[HSE06 hybrid DFT] Nd(OH)2Cl (neodymium hydroxychloride) (space group P21/m), valence-band holes: Seebeck coefficient at 600 K (doping 1e+18 per cm³) = 740 μV/K, Seebeck coefficient at 600 K (doping 1e+19 per cm³) = 542 μV/K, Seebeck coefficient at 600 K (doping 1e+20 per cm³) = 348 μV/K, Seebeck coefficient at 600 K (doping 1e+21 per cm³) = 172 μV/K
[HSE06+SOC] GaZnAsS (space group R3m), valence-band holes: Seebeck coefficient at 300 K (doping 1e+18 per cm³) = 369 μV/K, Seebeck coefficient at 300 K (doping 1e+19 per cm³) = 189 μV/K, Seebeck coefficient at 300 K (doping 1e+20 per cm³) = 84 μV/K, Seebeck coefficient at 300 K (doping 1e+21 per cm³) = 34 μV/K
[r2SCAN meta-GGA] GaAg2BO4 (space group I-4), temp. 300 K: frequency below which heat is carried (50%) = 54 cm-1, frequency below which heat is carried (90%) = 188 cm-1
[r2SCAN meta-GGA] ZnTa2O6 (zinc tantalate) (space group P42/mnm): rms displacement at 298 K (Zn, c) = 0.069 Å, rms displacement at 298 K (Zn, perpendicular to c) = 0.093 Å, rms displacement at 298 K (Ta, c) = 0.064 Å, rms displacement at 298 K (Ta, perpendicular to c) = 0.083 Å, rms displacement at 298 K (O, c) = 0.072 Å, rms displacement at 298 K (O, perpendicular to c) = 0.079 Å